{"formula": "HfMn2S4", "sg": "No. 91", "xc": "r2SCAN", "V_zz(Hf) [×10²¹ V/m²]": 1.39, "η of the EFG at Hf": 0.75, "absolute value of the nuclear quadrupole coupling constant of hafnium [MHz]": 113, "position of the highest-frequency peak in the hafnium NQR spectrum [MHz]": 22.8}
{"formula": "Cd3GeO5", "sg": "No. 129", "xc": "r2SCAN", "V_zz(Ge) [×10²¹ V/m²]": -3.61, "η of the EFG at Ge": 0.00, "absolute value of the nuclear quadrupole coupling constant of germanium [MHz]": 17.1, "position of the highest-frequency peak in the germanium NQR spectrum [MHz]": 2.85}
{"formula": "ZnY3C3", "sg": "No. 51", "xc": "r2SCAN+rVV10", "V_zz(Zn) [×10²¹ V/m²]": -11.0, "η of the EFG at Zn": 0.06, "absolute value of the nuclear quadrupole coupling constant of zinc [MHz]": 32.4, "position of the highest-frequency peak in the zinc NQR spectrum [MHz]": 9.70}
{"formula": "Al2RhHf", "sg": "No. 63", "xc": "r2SCAN", "V_zz(Hf) [×10²¹ V/m²]": -20.5, "η of the EFG at Hf": 0.62, "absolute value of the nuclear quadrupole coupling constant of hafnium [MHz]": 1670, "position of the highest-frequency peak in the hafnium NQR spectrum [MHz]": 344, "V_zz(Rh) [×10²¹ V/m²]": 5.00, "η of the EFG at Rh": 0.36}
{"formula": "C10H8ClMnN3O2", "sg": "No. 2", "xc": "r2SCAN+rVV10", "V_zz(Mn) [×10²¹ V/m²]": -4.71, "η of the EFG at Mn": 0.25, "absolute value of the nuclear quadrupole coupling constant of manganese [MHz]": 37.6, "position of the highest-frequency peak in the manganese NQR spectrum [MHz]": 11.1, "V_zz(Cl) [×10²¹ V/m²]": 6.05, "η of the EFG at Cl": 0.08}
{"formula": "CrFeF6", "sg": "No. 148", "xc": "r2SCAN+U", "V_zz(Fe) [×10²¹ V/m²]": -0.64, "η of the EFG at Fe": 0.00, "V_zz(Cr) [×10²¹ V/m²]": -0.179, "η of the EFG at Cr": 0.00, "absolute value of the nuclear quadrupole coupling constant of chromium [MHz]": 0.651, "position of the highest-frequency peak in the chromium NQR spectrum [MHz]": 0.325}
{"formula": "Al3AgMg2", "sg": "No. 166", "xc": "r2SCAN", "V_zz(Mg) [×10²¹ V/m²]": -0.35, "η of the EFG at Mg": 0.00, "absolute value of the nuclear quadrupole coupling constant of magnesium [MHz]": 1.68, "position of the highest-frequency peak in the magnesium NQR spectrum [MHz]": 0.505, "V_zz(Ag) [×10²¹ V/m²]": -1.13, "η of the EFG at Ag": 0.00}
{"formula": "Ra2LuReO6", "sg": "Fm-3m", "xc": "r2SCAN", "V_zz(O) [×10²¹ V/m²]": 4.66, "η of the EFG at O": 0.00, "absolute value of the nuclear quadrupole coupling constant of oxygen [MHz]": 2.89, "position of the highest-frequency peak in the oxygen NQR spectrum [MHz]": 0.866}